Relaxed structures from a DFT study of the reaction CH3CH2OH* → CH3CH2O* + H* on Ir(111) precovered with 7.8 Cl per nm²

They can include metastable forms and reference structures, such as a clean host or a free molecule. Learned potentials proposed many of the starting structures, and made any amorphous part.

A slab (Cl8Ir96), relaxed in rev-vdW-DF2 with the first 64 atoms held:
104
Lattice="10.9144 0 0 -5.4572 9.4522 0 0 0 30" pbc="T T F"
Ir 1.364 0.788 6
Ir 4.093 0.788 6
Ir 6.822 0.788 6
Ir 9.55 0.788 6
Ir 0 3.151 6
Ir 2.729 3.151 6
Ir 5.457 3.151 6
Ir 8.186 3.151 6
Ir -1.364 5.514 6
Ir 1.364 5.514 6
Ir 4.093 5.514 6
Ir 6.822 5.514 6
Ir -2.729 7.877 6
Ir 0 7.877 6
Ir 2.729 7.877 6
Ir 5.457 7.877 6
Ir 0 0 8.228
Ir 2.729 0 8.228
Ir 5.457 0 8.228
Ir 8.186 0 8.228
Ir -1.364 2.363 8.228
Ir 1.364 2.363 8.228
Ir 4.093 2.363 8.228
Ir 6.822 2.363 8.228
Ir -2.729 4.726 8.228
Ir 0 4.726 8.228
Ir 2.729 4.726 8.228
Ir 5.457 4.726 8.228
Ir -4.093 7.089 8.228
Ir -1.364 7.089 8.228
Ir 1.364 7.089 8.228
Ir 4.093 7.089 8.228
Ir 0 1.575 10.456
Ir 2.729 1.575 10.456
Ir 5.457 1.575 10.456
Ir 8.186 1.575 10.456
Ir -1.364 3.938 10.456
Ir 1.364 3.938 10.456
Ir 4.093 3.938 10.456
Ir 6.822 3.938 10.456
Ir -2.729 6.301 10.456
Ir 0 6.301 10.456
Ir 2.729 6.301 10.456
Ir 5.457 6.301 10.456
Ir -4.093 8.665 10.456
Ir -1.364 8.665 10.456
Ir 1.364 8.665 10.456
Ir 4.093 8.665 10.456
Ir 1.364 0.788 12.684
Ir 4.093 0.788 12.684
Ir 6.822 0.788 12.684
Ir 9.55 0.788 12.684
Ir 0 3.151 12.684
Ir 2.729 3.151 12.684
Ir 5.457 3.151 12.684
Ir 8.186 3.151 12.684
Ir -1.364 5.514 12.684
Ir 1.364 5.514 12.684
Ir 4.093 5.514 12.684
Ir 6.822 5.514 12.684
Ir -2.729 7.877 12.684
Ir 0 7.877 12.684
Ir 2.729 7.877 12.684
Ir 5.457 7.877 12.684
Ir 8.193 0.005 14.875
Ir 10.911 0.002 14.876
Ir 1.365 2.364 14.912
Ir 4.104 2.369 14.871
Ir 6.822 2.369 14.944
Ir 2.719 4.74 14.892
Ir 5.462 4.721 14.943
Ir -4.09 7.084 14.931
Ir -1.349 7.086 14.939
Ir 1.364 7.09 14.948
Ir 4.097 7.084 14.86
Ir -2.726 9.441 14.882
Ir 0.016 9.443 14.88
Ir -1.357 2.364 14.963
Ir -0.003 4.725 14.971
Ir 8.196 4.704 14.956
Ir 2.735 1.562 17.005
Ir 5.456 1.586 17.044
Ir 4.108 8.654 17.007
Ir 0.014 1.539 17.095
Ir 8.198 1.554 17.102
Ir 1.386 3.944 17.094
Ir 4.083 3.939 17.081
Ir -2.731 6.312 17.079
Ir 2.749 6.326 17.067
Ir 5.475 6.31 17.089
Ir -4.089 8.638 17.105
Ir -1.363 8.63 17.081
Ir 1.399 8.666 17.083
Ir -1.346 3.919 17.172
Ir 6.811 3.94 17.166
Ir 0.003 6.316 17.161
Cl 4.176 0.712 18.994
Cl 0.702 0.361 19.147
Cl 7.608 0.37 19.139
Cl 2.677 3.772 19.132
Cl 4.142 6.801 19.086
Cl -1.147 3.584 19.44
Cl 6.519 3.945 19.452
Cl 0.103 6.61 19.45
